compound & symmetry & case & method & result \\
\hline
Mo4C3Si & Pmm2 & - & SevenNet-l3i5 (machine-learned potential) & ΔH$_{f}$ -0.01 eV atom⁻¹ \\
Cd$_{3}$S$_{2}$Se$_{4}$Zn$_{3}$ & P3m1 & under uniaxial strain of +1.6% in the [1-100] direction & PBEsol & energy difference ΔE with respect to the unstrained lattice 1.079 meV atom⁻¹; tension-positive uniaxial stress 0.908 GPa \\